Simulation summary

Within r2SCAN+rVV10, a short-circuited Pd(110)/Hf0.5Zr0.5O2(001)/Pd(110) capacitor with a polar Pca2_1 film (8 cation planes thick, ordered alloy, fcc Pd strained to fit the film, abrupt single-domain model, polarization counted from cubic fluorite, polarized from bottom to top, with one O moved from the film's outermost layer into the electrode at the bottom interface, one per 79 Å², neutral cell, planes counted from the interface that the polarization points away from) (remark: not checked against measurements; an electrode reconstructed; the defect may be spread over several sites) is found to have a LDOS at EF (cation plane 7) of 0.0035 per eV per cation and a LDOS at EF (cation plane 8) of 0.042 per eV per cation.